First-principles data

orthorhombic Sn4Mn4Nd3 (space group Immm, #71) / r2SCAN meta-GGA / shear modulus of elasticity 46 GPa / modulus of elasticity 113 GPa
Na3LaO3 (space group R-3), interstitial H / the study of a defect in HSE06 (on r2SCAN+rVV10's structures) / Hi donor depth below the CBM, calculated with the HSE06 hybrid functional 0.98 eV / HSE06 defect acceptor level above the VBM 3.35 eV / deepest defect energy level above the VBM or below the CBM, whichever is closer (DFT-HSE06) 0.98 eV
orthorhombic Al2ZnGeAs4 (space group Cmc21, #36) / r2SCAN meta-GGA / V/N 22.7 Å^3/atom
rhombohedral EuBaO2 (space group R-3m, #166), (10-17) surface plane / r2SCAN meta-GGA / E_vac − EF 1.93 eV
trigonal Ca2BaBr6 (space group P-31m, #162), temperature: 300 / Boltzmann equation in PET-MAD, on a structure that the potential relaxed and DFT didn't / coherence (tunnelling) conductivity normalised to total κL at room temperature (BTE, MLIP force constants) 37.84 % / fractional four-phonon scattering rate Γ4/Γ_tot of heat-carrying phonons at room temperature from the Boltzmann transport equation (BTE) using an ML interatomic potential 27.7 % / MLIP-BTE mean free path Λ50 at 50% thermal conductivity accumulation at room temperature 1.7 nm / aa component of the lattice thermal conductivity tensor at room temperature (phonon Boltzmann equation, ML interatomic potential) 0.54 W/m-K / phononic thermal conductivity κph parallel to the crystallographic b axis at room temperature from the BTE with a machine learning potential (MLP) 0.54 W/m-K / lattice thermal conductivity along the c axis at room temperature (BTE, MLIP) 0.42 W/m-K
Rh4IrCd2SiB2 (space group P4/mbm), interstitial H / r2SCAN meta-GGA / Eb of one added H atom -0.91 eV / relaxation volume of one H interstitial 4.0 Å^3 / H-induced change in net cell magnetic moment (one atom added) 0.00 Bohr magnetons
baddeleyite-type TiO2 (space group P21/c) / r2SCAN meta-GGA / formation enthalpy -3.29 eV per atom [experiment: TiO2 (phase not stated): formation enthalpy = -912 kJ/mol (298 K)]
MnHfO3 (space group R-3), (0001) surface, slab: large / the study of adsorption in HSE06+D4 (starting from r2SCAN's structures) / E_ads of CO (HSE06+D4) -0.41 eV
monoclinic NiY3Si3 (space group C2/m, #12) / r2SCAN meta-GGA / shear modulus of elasticity 65 GPa / modulus of elasticity 160 GPa
tetragonal Ga2ZnGeP4 (space group I-42m, #121) / r2SCAN meta-GGA / V/N 20.1 Å^3/atom
Ba3Sr9Bi4Br12 (space group R-3m), interstitial H / the study of a defect (r2SCAN, against HSE06's band edges, with one trapped carrier's self-interaction removed) / defect formation energy for a midgap Fermi level, minimized over the allowed atomic chemical potentials 1.06 eV
ullmannite-type IrBiSe, (100) surface plane / the study of a molecule's splitting in DFT (r2SCAN, on a path from the gas that only a learned potential relaxed) (remark: on (100)) / r²SCAN barrier height Eb for dissociative chemisorption of gaseous H2 0 eV
L12 Ni3Ge, (111) surface plane / r2SCAN meta-GGA / E_vac − EF 4.91 eV
Th3As (space group Pbcm) / r2SCAN meta-GGA / calculated density 10.45 g/cc / E_hull (compound itself excluded from the hull) 164 meV/atom / cohesive energy Ec 5.81 eV per atom / electronic density of states at the Fermi level N(EF) 0.91 per eV per atom
spinel Fe2CoO4 (space group Fd-3m, #227) / r2SCAN+U / shear modulus of elasticity 71 GPa / modulus of elasticity 190 GPa
trigonal MoTaTe2S2 (space group P-3m1, #164), (0001) surface plane / r2SCAN+rVV10 / surface energy σ 0.19 J/m²
monoclinic SnRbGeSiP3 (space group C2/m, #12) / r2SCAN+rVV10 / bulk modulus B0 24 GPa
tetragonal RuZrBaGeO (space group P4/nmm, #129), (001) surface plane / r2SCAN meta-GGA / E_vac − EF 2.62 eV
rhombohedral Pt7YSi6 (space group R-3m, #166) / r2SCAN meta-GGA / V/N 17.7 Å^3/atom
Ge3N4 (space group P-6) / r2SCAN meta-GGA / calculated density 4.94 g/cc / E_hull (compound itself excluded from the hull) 126 meV/atom / cohesive energy Ec 4.44 eV per atom [experiment: Ge3N4 (hexagonal): density = 5.25 g/cm³ (powder, 298 K)]
rhombohedral Sc2LiTe4 (space group R-3m, #166) / r2SCAN+rVV10 / formation enthalpy -1.23 eV per atom
triclinic ordered BeGa1.25Al0.75O4 (space group P-1, #2) / r2SCAN meta-GGA / V/N 8.7 Å^3/atom
triclinic TcBi30PbSe40S8 (space group P1, #1) / r2SCAN+rVV10 / shear modulus of elasticity 17 GPa / modulus of elasticity 42 GPa
monoclinic ScF2 (space group P21/c, #14) / r2SCAN meta-GGA / shear modulus of elasticity 24 GPa / modulus of elasticity 62 GPa
rhombohedral RuMg2Cl6 (space group R-3, #148) / r2SCAN+rVV10 / total magnetic moment per atom 0.00 μB/atom
monoclinic W35C37 (space group Cm, #8) / r2SCAN meta-GGA / calculated density 15.23 g/cc / E_hull (compound itself excluded from the hull) 102 meV/atom / cohesive energy Ec 7.86 eV per atom / electronic density of states at the Fermi level N(EF) 0.10 per eV per atom
GaAl4As5 (space group I-4), Hf on Al's site / the study of a defect in HSE06 (in r2SCAN+rVV10's lattice) / HSE06 hafnium donor ionization energy 0.47 eV / deepest defect energy level above the VBM or below the CBM, whichever is closer (DFT-HSE06) 0.47 eV
tetragonal ordered In2Se2.5S0.5 (space group I-4m2, #119), Cu_i defect / r2SCAN meta-GGA (remark: may include the filling of a band) / Eb of one added Cu atom -0.17 eV
tetragonal Hg4MnHf (space group P4/nmm, #129) / r2SCAN meta-GGA / formation enthalpy 0.01 eV per atom
Mg2Ti3Pd17Au6 (space group P4/mmm), (001) surface / RPBE / adsorption energy of atomic hydrogen at the GGA-RPBE level -0.30 eV / ΔE_OH* (RPBE) 0.64 eV / DFT-RPBE adsorption energy of atomic hydrogen minus that of OH -0.94 eV
triclinic TcAlGa6Si8O28 (space group P1, #1) / r2SCAN meta-GGA / calculated density 4.16 g/cc / E_hull (compound itself excluded from the hull) 72 meV/atom / cohesive energy Ec 5.83 eV per atom
orthorhombic Ti3Pr2O9 (space group Imma, #74) / r2SCAN meta-GGA / formation enthalpy -3.49 eV per atom